{"formula": "Th2RuSe", "sg": "R-3m", "xc": "r2SCAN+rVV10", "real part of the relative permittivity at 633 nm": 8.4, "imaginary part of the relative permittivity at 633 nm": 18}
{"formula": "BaRh4Sb12", "sg": "Im-3", "xc": "r2SCAN+rVV10", "ε″ (interband, 3 eV)": 23, "ε″ (interband, 5 eV)": 8.8}
{"formula": "CuCoZrS4", "sg": "Imma", "xc": "r²SCAN", "Cu 3d orbital occupancy per atom": 9.7, "mean energy of the filled copper 3d states measured from the valence band edge [eV]": -2.13, "Co 3d orbital occupancy per atom": 7.6, "mean energy of the filled cobalt 3d states measured from the valence band edge [eV]": -1.99, "Zr 4d orbital occupancy per atom": 2.6, "S 3p orbital occupancy per atom": 4.7}
{"formula": "Zr2Fe3Si", "sg": "P63/mmc", "xc": "r²SCAN", "formation enthalpy [eV atom⁻¹]": -0.46}
{"formula": "C7H6CdN4S2", "sg": "P21/c", "xc": "r2SCAN+rVV10 shifted to the HSE06 gap", "589 nm refractive index along an indicatrix axis inclined at 8° to a": 1.79, "refractive index at 589 nm nearly normal to the ab plane": 1.87, "n (E ∥ b, λ = 589 nm)": 2.00}
{"formula": "Y3RhCu2", "sg": "P4/mmm", "xc": "r²SCAN", "real part of the relative permittivity at 633 nm": -3.2, "imaginary part of the relative permittivity at 633 nm": 8.6}
{"formula": "La2Pt4Al3", "sg": "Cmce", "xc": "r²SCAN", "ε″ (interband, 3 eV)": 12, "ε″ (interband, 5 eV)": 8.9}
{"formula": "Sr12Fe8O27", "sg": "P-1", "xc": "r2SCAN+U", "single-crystal elastic constant C24 [GPa]": -0.1, "single-crystal elastic constant C25 [GPa]": 0.2, "single-crystal elastic constant C26 [GPa]": -0.1, "single-crystal elastic constant C34 [GPa]": 0.2, "single-crystal elastic constant C35 [GPa]": -0.1, "single-crystal elastic constant C36 [GPa]": 0.3}
{"formula": "Mn5Pd6Au", "sg": "Immm", "xc": "r²SCAN", "largest local spin moment inside an integration sphere [μ_B]": 4.18}
{"formula": "Tl3NbSe2S2", "sg": "Fmm2", "xc": "r2SCAN+rVV10 shifted to the HSE06 gap", "RI at 589 nm (along a)": 3.07, "n (E ∥ b, λ = 589 nm)": 3.13, "refractive index along the c axis at 589 nm": 3.11}
{"formula": "Zr2ZnGa", "sg": "P4/mmm", "xc": "r²SCAN", "g(E_F) [per eV per atom]": 0.77}
{"formula": "Mg3Al5", "sg": "P63/mmc", "xc": "r²SCAN", "C_abs/V of a small sphere in water (400–700 nm) [μm²/μm³]": 5.5, "C_abs/V of a small sphere in water (700–1350 nm) [μm²/μm³]": 1.4}
{"formula": "C11H15N5S", "sg": "P-1", "xc": "r2SCAN+rVV10", "single-crystal elastic constant C24 [GPa]": 1.9, "single-crystal elastic constant C25 [GPa]": -0.4, "single-crystal elastic constant C26 [GPa]": -0.4, "single-crystal elastic constant C34 [GPa]": 0.1, "single-crystal elastic constant C35 [GPa]": -1.2, "single-crystal elastic constant C36 [GPa]": 0.8}
{"formula": "Li3NdSb2", "sg": "P-3m1", "xc": "r²SCAN", "L* value": 69, "redness (a*)": 4, "CIELAB yellow-blue coordinate b*": -1, "C* (CIELAB color)": 4}
{"formula": "Zr3Ni4", "sg": "R-3", "xc": "r²SCAN", "mean ε2 over 800–2500 nm (interband only, no Drude term)": 45}
{"formula": "MgTi3N", "sg": "Pm-3m", "xc": "r²SCAN", "nearest-neighbour Ti–N distance [Å]": 2.09, "nearest-neighbour Mg–Ti distance [Å]": 2.95}